Simulation summary

Hf5Te4 (space group No. 87), sodium atom occupying a hafnium lattice site (Na_{Hf}) (12-fold site), 1 in 15 by HSE -> ΔE_sub 1.62 eV
LaPSc(1 0 0) surface (space group No. 139), 4.2 Å film by HSE -> calculated band gap 0.00 eV
Sc7NiI12 (space group R-3), neutral Sc vacancy (10-fold site), 40-atom cell by r²SCAN -> largest host-atom relaxation distance 0.195 Å
AgBaP(11-20) surface (space group No. 194), 6.6 Å film by r²SCAN -> calculated band gap 0.33 eV
In9Mg2PbZr4 (space group No. 8), middle pair by r²SCAN+SOC (remark: doubtful: it includes the strain energy of another functional's geometry) -> pairwise interaction energy ΔE_int (positive = repulsive) -0.073 eV
S4SiSn2 (space group No. 8) by GGA-PBEsol (remark: doubtful: it relaxed to a cell whose proportions differ from the given one's by over 8%) -> average electron effective mass 0.54 m0
MoTa(1 1 0) surface (space group No. 139), 14.4 Å film by WC -> vacuum work function 3.47 eV
CSnY2(11-20) surface (space group No. 166), 7.2 Å film by r²SCAN+D3(BJ) (remark: doubtful) -> mean density of states in a window of roughly ±0.2 eV centred on EF 0.307 states/eV per atom
CrRbSe2(11-20) surface (space group No. 160), 3.8 Å film by SCAN+rVV10 (remark: doubtful: it includes the strain energy of another functional's geometry) -> surface energy 0.42 J/m^2
InS4Se4Ta4(0 0 1) surface (space group No. 216), 5.2 Å film by HSE -> calculated band gap 0.00 eV
InNiPdY, thin (110)-oriented layer, about 9 Å thick by HSE -> calculated band gap 0.00 eV
petedunnite (CaO6Si2Zn), antimony atom occupying a silicon lattice site (Sb_{Si}), 1 in 8 by r²SCAN -> total spin moment per cell 1 μB, largest on-site spin moment 0.199 μB